Calculated properties

HSE06 + SOC run on AgBiS2O8 (R-3), conduction electrons finished: Seebeck coefficient at 900 K (doping 1e+18 per cm³) = -735 μV/K, Seebeck coefficient at 900 K (doping 1e+19 per cm³) = -536 μV/K, Seebeck coefficient at 900 K (doping 1e+20 per cm³) = -339 μV/K, Seebeck coefficient at 900 K (doping 1e+21 per cm³) = -144 μV/K
HSE06 + SOC run on Hg4MgTe5 (I-4m2), p-type transport finished: Seebeck coefficient at 900 K (doping 1e+18 per cm³) = -105 μV/K, Seebeck coefficient at 900 K (doping 1e+19 per cm³) = 171 μV/K, Seebeck coefficient at 900 K (doping 1e+20 per cm³) = 205 μV/K, Seebeck coefficient at 900 K (doping 1e+21 per cm³) = 74 μV/K
r2SCAN + SOC run on In2CuAgTe4 (I-4), p-type transport (remark: The undoped crystal's own electrons and holes change the coefficient by 10 μV/K or more up to 10¹⁸ per cm³ at 600 K and up to 10¹⁹ at 900 K, and the second set's often at heavier doping and lower temperature too. Those values, of which some even have their sign reversed, hang on the gap, and on giving electrons and holes the same relaxation time. r2SCAN usually makes a gap too narrow. HSE06 gives these bands a gap of 0.75 eV) finished: Seebeck coefficient at 900 K (doping 1e+18 per cm³) = -91 μV/K, Seebeck coefficient at 900 K (doping 1e+19 per cm³) = 252 μV/K, Seebeck coefficient at 900 K (doping 1e+20 per cm³) = 228 μV/K, Seebeck coefficient at 900 K (doping 1e+21 per cm³) = 96 μV/K
HSE06 + SOC run on MoLaN3 (R3c), conduction electrons finished: Seebeck coefficient at 900 K (doping 1e+18 per cm³) = -776 μV/K, Seebeck coefficient at 900 K (doping 1e+19 per cm³) = -578 μV/K, Seebeck coefficient at 900 K (doping 1e+20 per cm³) = -381 μV/K, Seebeck coefficient at 900 K (doping 1e+21 per cm³) = -194 μV/K
HSE06 + SOC run on Y2S3 (Pnma), electrons finished: Seebeck coefficient at 900 K (doping 1e+18 per cm³) = -538 μV/K, Seebeck coefficient at 900 K (doping 1e+19 per cm³) = -342 μV/K, Seebeck coefficient at 900 K (doping 1e+20 per cm³) = -160 μV/K
HSE06 + SOC run on CaGeF6 (R-3), electrons finished: Seebeck coefficient at 900 K (doping 1e+18 per cm³) = -582 μV/K, Seebeck coefficient at 900 K (doping 1e+19 per cm³) = -384 μV/K, Seebeck coefficient at 900 K (doping 1e+20 per cm³) = -196 μV/K, Seebeck coefficient at 900 K (doping 1e+21 per cm³) = -60 μV/K
HSE06 + SOC run on Ba2YNbO6 (Fm-3m), electrons finished: Seebeck coefficient at 900 K (doping 1e+18 per cm³) = -769 μV/K, Seebeck coefficient at 900 K (doping 1e+19 per cm³) = -570 μV/K, Seebeck coefficient at 900 K (doping 1e+20 per cm³) = -372 μV/K, Seebeck coefficient at 900 K (doping 1e+21 per cm³) = -177 μV/K
r2SCAN + SOC run on ZnScRhO4 (Imma), holes (remark: The undoped crystal's own electrons and holes change the coefficient by 10 μV/K or more up to 10¹⁸ per cm³ at 900 K, and the second set's often at heavier doping and lower temperature too. Those values hang on the gap, and on giving electrons and holes the same relaxation time. r2SCAN usually makes a gap too narrow. HSE06 gives these bands a gap of 2.66 eV) finished: Seebeck coefficient at 900 K (doping 1e+18 per cm³) = 684 μV/K, Seebeck coefficient at 900 K (doping 1e+19 per cm³) = 575 μV/K, Seebeck coefficient at 900 K (doping 1e+20 per cm³) = 379 μV/K, Seebeck coefficient at 900 K (doping 1e+21 per cm³) = 194 μV/K
r2SCAN + SOC run on W2InNaO8 (P2/c), p-type transport finished: Seebeck coefficient at 900 K (doping 1e+18 per cm³) = 836 μV/K, Seebeck coefficient at 900 K (doping 1e+19 per cm³) = 638 μV/K, Seebeck coefficient at 900 K (doping 1e+20 per cm³) = 440 μV/K, Seebeck coefficient at 900 K (doping 1e+21 per cm³) = 244 μV/K
HSE06 + SOC run on PtP2S6 (C2), holes finished: Seebeck coefficient at 900 K (doping 1e+18 per cm³) = 755 μV/K, Seebeck coefficient at 900 K (doping 1e+19 per cm³) = 557 μV/K, Seebeck coefficient at 900 K (doping 1e+20 per cm³) = 361 μV/K, Seebeck coefficient at 900 K (doping 1e+21 per cm³) = 183 μV/K
r2SCAN + SOC run on CuLaSrTe2S (Cmcm), p-type transport (remark: The undoped crystal's own electrons and holes change the coefficient by 10 μV/K or more up to 10¹⁸ per cm³ at 900 K, and the second set's often at heavier doping and lower temperature too. Those values hang on the gap, and on giving electrons and holes the same relaxation time. r2SCAN usually makes a gap too narrow. HSE06 gives these bands a gap of 1.07 eV) finished: Seebeck coefficient at 900 K (doping 1e+18 per cm³) = 393 μV/K, Seebeck coefficient at 900 K (doping 1e+19 per cm³) = 466 μV/K, Seebeck coefficient at 900 K (doping 1e+20 per cm³) = 280 μV/K, Seebeck coefficient at 900 K (doping 1e+21 per cm³) = 125 μV/K
HSE06 + SOC run on Zn2BaSi2O7 (Cmcm), conduction electrons finished: Seebeck coefficient at 900 K (doping 1e+18 per cm³) = -526 μV/K, Seebeck coefficient at 900 K (doping 1e+19 per cm³) = -329 μV/K, Seebeck coefficient at 900 K (doping 1e+20 per cm³) = -149 μV/K